DFT results

HLE17 predicts that MgS₃Se₂Zn₄ (R3m, No. 160) has an electron effective mass of 0.22 electron masses. PET-OMat-S (machine-learned potential) predicts that rock-salt TaC (Fm-3m) (-3.6% biaxial strain in the (111) plane, other dimensions held) has an energy relative to the unstrained cell of 73.66 meV/atom and a mean in-plane stress, positive in tension of -30.96 GPa. PET-MAD-S 1.6+D3(BJ) (machine-learned potential) predicts that C₇H₄I₂Se (P2₁/m, No. 11) has a lowest optical phonon at the zone centre (negative if imaginary) of 25.65 cm⁻¹. vdW-DF3-opt1 gives Mo₅W₂ (I4/mmm, No. 139) a density of states within about 0.2 eV of the Fermi level of 0.597 states/eV per atom. hybrid DFT (HSE06) gives GaMoPt (Cmmm, No. 65) (remark: doubtful: it relaxed to a cell whose proportions differ from the given one's by over 8%; without LO-TO splitting) a highest zone-center phonon of 279 cm⁻¹. vdW-DF2 predicts that In₃Pd₂ (P3̄m1, No. 164) (-2% biaxial strain in the (10-10) plane) has a density of states within about 0.2 eV of the Fermi level of 0.309 states/eV per atom. DFT (PBEsol) predicts that HgK₃P₂Rb (R3m, No. 160) has an electron effective mass of 0.29 electron masses. Stillinger-Weber (force field) gives CdHg₂SSe₂ (Imm2, No. 44) a shear modulus (Hill average) of 24.59 GPa, a Young's modulus (Hill average) of 64.34 GPa, a Poisson's ratio (Hill average) of 0.308, a longitudinal speed of sound in a polycrystal of 3.507 km/s, a transverse speed of sound in a polycrystal of 1.845 km/s and an elastic Debye temperature of 204.8 K. DFT (r2SCAN) gives MoSiZr (Pnma, No. 62) (+0.75% biaxial strain in the (001) plane) a longest distance from Zr to its first shell of neighbours of 3.093 Å and a strain normal to the (001) plane of -0.453 %. hybrid DFT (HSE06) gives Pt₄Si₅V (P3m1, No. 156) (+2.4% biaxial strain in the (0001) plane, other dimensions held) a calculated band gap of 0.00 eV. PBEsol+DMFT predicts that Ba3SrNi2Sb2O12 (P-4m2) (on the lattice of Ba3SrNi2Bi2O12) has a largest lasting moment of a d shell in the paramagnet of 0.860 μB, a largest instantaneous moment of a d shell of 1.476 μB and a mass enhancement of the quasiparticles of 2.903. DFT (r2SCAN) predicts that Mg₂O₃Sr (Immm, No. 71) (on the lattice of BaMg2O3) has an electron effective mass of 0.37 electron masses.